[HSE06 ΔSCF on r2SCAN geometries] amorphous InGaZnO4, O atom (neighbours In at 2.07 Å (which has 5 O), Zn at 2.08 Å (4 O), In at 2.12 Å (5 O); 2.0 Å from the defect) at an O vacancy holding one H (charge -1; as H on metal; the missing O was bonded to 3 In and 1 Zn; nearest metals Zn at 1.5 Å, Zn at 1.7 Å, Zn at 1.8 Å, Zn at 2.4 Å and Zn at 3.2 Å) (remark: not checked against measurements; a learned potential made the glass; metals trap two of the electrons, and in HSE06 such forms are almost never as stable as charge +1; includes a lasting rearrangement of the glass; without the cell's charged background, about 0.2 eV higher per unit of positive charge): XPS chemical shift ΔE_b of the O 1s level relative to its mean in the defect-free film = -1.24 eV